Calculated properties

Formula  Case  Functional  Result
antipolar Pbca phase of ZrO<sub>2</sub> with 6.25% Si substitution on the cation sublattice  ε<sub>xx</sub> = ε<sub>yy</sub> = -3% referred to the polar phase's (111) plane, this phase's own lowest-energy orientation, one SQS realization, Zr<sub>30</sub>Si<sub>2</sub>O<sub>64</sub>  r2SCAN+rVV10  mean Bader charge of Si 3.29 e; mean Bader charge of Zr 2.68 e; mean Bader charge of O -1.36 e
m-phase Hf<sub>0.5</sub>Zr<sub>0.5</sub>O<sub>2</sub> (P21/c) with a silicon content of 6.25% of all cations  ε<sub>xx</sub> = ε<sub>yy</sub> = +1% referred to the polar phase's (001) plane, this phase's own lowest-energy orientation, one SQS realization, Hf<sub>15</sub>Zr<sub>15</sub>Si<sub>2</sub>O<sub>64</sub>  r2SCAN+rVV10  mean Bader charge of Si 3.29 e; mean Bader charge of Hf 2.72 e; mean Bader charge of Zr 2.68 e; mean Bader charge of O -1.37 e
antipolar Pbca phase of HfO<sub>2</sub> with 6.25% Si substitution on the cation sublattice  ε<sub>xx</sub> = ε<sub>yy</sub> = +1% referred to the polar phase's (001) plane, this phase's own lowest-energy orientation, one SQS realization, Hf<sub>30</sub>Si<sub>2</sub>O<sub>64</sub>  r2SCAN+rVV10  mean Bader charge of Si 3.26 e; mean Bader charge of Hf 2.73 e; mean Bader charge of O -1.38 e